Calculated properties

the first transition state in the aqueous cleavage of the Si-B bond of Si(OH)3-BH3⁻ (a cluster model of boron-doped silicon) by HF2⁻ (3 further explicit waters, etchant at 1 mol/L, direct path with no adduct; at this point: H transfer) was studied in B3LYP-D4/C-PCM (remark: continuum solvation is poor at so high a charge), where its silicon–boron separation along the bond to the leaving group equals 2.005 Å and its unsigned wavenumber of the imaginary mode equals 407 cm^-1.

Within B3LYP-D4/C-PCM, the first transition state in the aqueous cleavage of the Si-B bond of SiH2(OH)-BH3⁻ (a cluster model of boron-doped silicon) by F⁻ (3 further explicit waters, etchant at 1 mol/L, direct path with no adduct; at this point: H transfer) (remark: continuum solvation is poor at so high a charge) is found to have a silicon–boron separation along the bond to the leaving group of 2.021 Å and an unsigned wavenumber of the imaginary mode of 575 cm^-1.